When a S atom occupying a C lattice site in zinc-blende silicon carbide (charge +1, 1 unpaired electron, no free-carrier scattering, 1e20 defects/cm³) is calculated with HSE06 (partly with r²SCAN force constants) + T-matrix and Boltzmann transport (remark: the same calculation in r2SCAN missed its lab check on dopants that give free carriers; the defect's scattering is probably a little low; leaves out scattering by the defect's spin or reorientation; may not be converged in the phonon mesh), the LTC at 300 K with the defect modelled solely by changes in interatomic force constants is 362 W/(m·K).

When one H2 molecule in GeO2 in non-crystalline form (at one cell's lowest site, centred 3.03 Å from the nearest atom of the undisturbed glass, closest contact H to O 2.83 Å, at rest) is calculated with r²SCAN+rVV10 (remark: a learned potential made the glass), the sum of the net Bader charges of the molecule's atoms is 0.00 e, the intramolecular bond distance is 0.746 Å, the largest single-atom displacement of the glass network is 0.06 Å and the strain energy of the glass network is 0.00 eV.

We ran r²SCAN+rVV10 on the band of the scissor of NH2 bonded to Hf (2 modes per cell) at the reacting site after the step N-H* + N-Hf(NH2)3* → (N)2Hf(NH2)2* + NH3 (earlier: HfCl4 binds at N-H and loses Cl as HCl, then NH3 replaces the grafted group's Cl with NH2, releasing HCl (three times)) on NH2/H-terminated AlN(10-10) (one NH2 on each surface Al, one H on each surface N) (0.9 nm² cell) (remark: the product may have lower forms) and found that its intensity-weighted centroid of the harmonic frequencies is 1526 1/cm and its ν̃_harm with H replaced by ²H is 1133 1/cm.

We ran ωB97M-V//ωB97X-D3(BJ) on the gas-phase dissociative electron attachment e⁻ + PdCpH → PdCp⁻ (rearranged) + H (remark: not checked against measurements) and found that its thermochemical onset at 0 K is 1.12 eV.

When AlN (wurtzite), Zn content 8.33% and Ti content 8.33% of cation sites ((0001) film at 0% biaxial strain, one quasi-random Al40Zn4Ti4N48 cell, lowest unconstrained path found for polarization reversal in 48 formula units) is calculated with r²SCAN+rVV10 (remark: not checked against measurements), the polarization switching barrier is 81.8 meV per formula unit.

We ran optB88-vdW//rev-vdW-DF2 on AlI3* dissociation to AlI2* + I* on the (110) face of Al-terminated Al3Ta carrying 3.6 N(CH3)2 per nm² (1.4 nm² cell) (remark: the same calculation in rev-vdW-DF2 missed its lab check on clean surfaces' barriers; the layer rearranges into a higher form than its reference, and a lower one may exist; it may split as it lands; no saddle, and the path may rise further) and found that its maximum energy along the proposed reaction path, relative to the adsorbed reactant is 0.88 eV.

When monoclinic (P21/c) ZrO2 with La on 12.5% of the cation sites and Mo on 6.25% of the cation sites (stress-free, one quasi-random Zr26La4Mo2O64 cell) is calculated with DFT-HSE06 (remark: not checked against measurements; the monoclinic phase is strongly distorted), the computed E_g (counting any defect levels) is 3.6 eV.

We ran ωB97X-D3(BJ) on the transition state of the gas-phase reaction Hf(MeCp)2(CH3)2 + HOSiH2OSiH2OH → Hf(OSiH2OSiH2OH)(MeCp)2(CH3) + CH4 (singlet path, step 1 of 2; path: direct proton transfer from the second OH; second reactant: a molecular model of a pair of neighbouring silanols; surface modeled: silica) and found that its r_Hf–O (bond formed during the reaction) is 4.38 Å, its Mayer bond order for the hafnium–oxygen bond established in the course of the reaction is 0.02, its r_H–C (bond formed during the reaction) is 1.59 Å, its Mayer bond order for the hydrogen–carbon bond established in the course of the reaction is 0.25, its r_H–O (bond formed during the reaction) is 2.15 Å and its Mayer bond order for the hydrogen–oxygen bond established in the course of the reaction is 0.00.

We ran DFT-r2SCAN on Be on Ga's site next to Ca on Ga's site in β-Ga2O3 (C2/m) (charge 0, at a 6-fold site of Ga and a 4-fold site of Ga, C1 symmetry, local vibrational mode: the 2nd highest of 2, shared by the defect's O and Be) (remark: its lab check passed, but had no case like this) and found that its ν_harm is 880 1/cm, its ω_harm (¹⁶O→¹⁸O at defect O) is 869 1/cm and its harmonic wavenumber ν̃ with oxygen-18 substituted for one oxygen-16 atom at a distance of 1.51 Å from the defect's oxygen is 866 1/cm.

We ran PBEsol ΔSCF on r²SCAN+rVV10 geometries on an S atom (bonded to H and C, and to Si of the surface) of intact adsorbed EtSH on bare β-Si3N4 (10-10) surface (coverage 0.76 per nm²) (remark: its lab check passed, but had no case like this) and found that its S 2p3/2 core-level binding energy (CLBE, from the surface's pre-adsorption vacuum level, aligned to one measured peak) is 171.15 eV.

We ran r²SCAN on HSE06 geometries on the vacancy-Nb pair (Vac_O–Nb_Zr) in monoclinic zirconia (P21/c) (charge -1, spin 1, on the O site with 4 Zr at a mean 2.21 Å, about C1 symmetry, nucleus: O with 3 Zr at 2.17 to 2.19 Å and 1 Nb at 2.24 Å, 2.24 Å from the atom with the most spin) and found that its ¹⁷O quadrupole coupling constant is 0.61 MHz and its spin density integrated over the atom's Voronoi cell is 0.066 electrons.

We ran r²SCAN ΔSCF on r²SCAN+rVV10 geometries on a C atom (in a molecule with no bond to the surface; bonded to 3 H and O) of intact adsorbed Hf(MeCp)2Me(OMe) on (101)-oriented α-cristobalite SiO2 with surface concentrations of 2.4 × 10¹⁴ OSi(CH3)3/cm² and 2.4 × 10¹⁴ OH/cm² (coverage 0.61 per nm²) (remark: its lab check passed, but had no case like this; one of several forms of this termination) and found that its C 1s core-level binding energy (CLBE, from the surface's pre-adsorption vacuum level, aligned to one measured peak) is 290.38 eV.